Q: What does PW6B95-D3(BJ)//ωB97X-D3(BJ) give for the gas-phase silylation reaction Nb(N(CH3)2)5 + SiH4 → Nb(N(CH3)2)4(SiH3) + HN(CH3)2 (remark: not checked against measurements)?
A: The enthalpy barrier at 298 K with respect to the free reactants on the singlet potential energy surface is 117.3 kJ/mol.